Computed values

reaction MoH2Cp2* → MoH2(cyclo[CCHCHCHCH])(Cp)* + H* on Mo(110) precovered with 4.6 H per nm², surface cell area 1.75 nm²
functional: rev-vdW-DF2
ΔZPE‡ (forward): -0.17 eV

O vacancy near the interface of SiO2 on Si0.75Ge0.25(001) strained to Si, 2.0 Å into the amorphous SiO2 from interface 1, total charge 0, reaction: Si-Si + HF → Si-F + H-Si
functional: r2SCAN meta-GGA
remark: one path at one site in one model; may include a change elsewhere in the stack; only H's modes are counted; not checked against measurements
zero-point energy contribution to the forward reaction barrier for hydrogen (¹H): -0.159 eV
ΔE_ZPE‡ (forward, D): -0.112 eV
zero-point shift of the backward barrier, protium: -0.095 eV
ΔZPE‡_rev (D): -0.067 eV
ZPE correction to ΔE_rxn with ordinary hydrogen (protium): -0.063 eV
ZPE correction to ΔE_rxn with D in place of H: -0.045 eV

a Ga dangling bond (backed by three As) near the interface of Al2O3 on In0.5Ga0.5As(110), 0.8 Å into the In0.5Ga0.5As from interface 2, the lower (110) face of In0.5Ga0.5As against Al2O3, total charge +1, reaction: Ga-H → bare Ga + H in a nearby bond
functional: r2SCAN meta-GGA
remark: one path at one site in one model; the bonds that change differ from those named; only H's modes are counted, with one too many at the saddle; not checked against measurements
zero-point energy contribution to the forward reaction barrier for hydrogen (¹H): 0.015 eV
ΔE_ZPE‡ (forward, D): 0.010 eV
zero-point shift of the backward barrier, protium: 0.003 eV
ΔZPE‡_rev (D): 0.002 eV
ZPE correction to ΔE_rxn with ordinary hydrogen (protium): 0.012 eV
ZPE correction to ΔE_rxn with D in place of H: 0.008 eV

Ge dangling bond back-bonded to three Ge atoms near the HfO2/Ge(001) interface, 0.7 Å into the Ge from interface 2, the lower (001) face of Ge against HfO2, total charge 0, reaction: Ge-H + HF → Ge-F + H2
functional: r2SCAN meta-GGA
remark: one path at one site in one model; an end point may not be fully relaxed; more than one step, with one saddle converged; the path dips below its start; HSE06 and r2SCAN have different tops; only H's modes are counted; not checked against measurements
zero-point energy contribution to the forward reaction barrier for hydrogen (¹H): -0.087 eV
ΔE_ZPE‡ (forward, D): -0.061 eV
zero-point shift of the backward barrier, protium: 0.016 eV
ΔZPE‡_rev (D): 0.011 eV
ZPE correction to ΔE_rxn with ordinary hydrogen (protium): -0.102 eV
ZPE correction to ΔE_rxn with D in place of H: -0.072 eV

Si dangling bond with two Si and one O back bonds near the Si(001)/Al2O3 interface, 0.6 Å into the Si from interface 1, the upper (001) face of Si against Al2O3, total charge 0, reaction: among the atoms of Si-H + HCl, a step that breaks Si-H and O-H and forms Si-Cl, Al-O and H-H
functional: r2SCAN meta-GGA
remark: one path at one site in one model; a more direct path may be much lower; the products have a lower arrangement; only H's modes are counted; not checked against measurements
zero-point energy contribution to the forward reaction barrier for hydrogen (¹H): -0.088 eV
ΔE_ZPE‡ (forward, D): -0.063 eV
zero-point shift of the backward barrier, protium: -0.014 eV
ΔZPE‡_rev (D): -0.010 eV
ZPE correction to ΔE_rxn with ordinary hydrogen (protium): -0.074 eV
ZPE correction to ΔE_rxn with D in place of H: -0.053 eV

an N dangling bond (backed by two Al and one Ga) near the interface of SiO2 on the polar faces of Al0.25Ga0.75N, 0.8 Å into the Al0.25Ga0.75N from interface 2, the N face, (000-1), of Al0.25Ga0.75N against SiO2, total charge 0, reaction: N-H → bare N + H on a nearby anion
functional: r2SCAN meta-GGA
remark: one path at one site in one model; the end is hardly a minimum; only H's modes are counted, with one too many at the saddle; not checked against measurements
zero-point energy contribution to the forward reaction barrier for hydrogen (¹H): -0.057 eV
ΔE_ZPE‡ (forward, D): -0.040 eV
zero-point shift of the backward barrier, protium: -0.040 eV
ΔZPE‡_rev (D): -0.028 eV
ZPE correction to ΔE_rxn with ordinary hydrogen (protium): -0.017 eV
ZPE correction to ΔE_rxn with D in place of H: -0.012 eV

Si dangling bond back-bonded to three Si atoms near the HfO2/Si(001) interface, 0.7 Å into the Si from interface 2, the lower (001) face of Si against HfO2, total charge 0, reaction: Si-H → bare Si + H on a nearby anion
functional: r2SCAN meta-GGA
remark: one path at one site in one model; only H's modes are counted; the same calculation in HSE06 missed its lab check
zero-point energy contribution to the forward reaction barrier for hydrogen (¹H): -0.073 eV
ΔE_ZPE‡ (forward, D): -0.051 eV
zero-point shift of the backward barrier, protium: -0.180 eV
ΔZPE‡_rev (D): -0.128 eV
ZPE correction to ΔE_rxn with ordinary hydrogen (protium): 0.108 eV
ZPE correction to ΔE_rxn with D in place of H: 0.076 eV

ordinary Hf-O bond near the o-phase HfO2(100)/a-SiO2 interface, 0.6 Å into the orthorhombic HfO2 from interface 1, total charge 0, reaction: Hf-O + HF → Hf-F + H-O
functional: r2SCAN meta-GGA
remark: one path at one site in one model; only H's modes are counted, with one too many at the saddle; not checked against measurements
zero-point energy contribution to the forward reaction barrier for hydrogen (¹H): 0.018 eV
ΔE_ZPE‡ (forward, D): 0.013 eV
zero-point shift of the backward barrier, protium: 0.006 eV
ΔZPE‡_rev (D): 0.004 eV
ZPE correction to ΔE_rxn with ordinary hydrogen (protium): 0.012 eV
ZPE correction to ΔE_rxn with D in place of H: 0.009 eV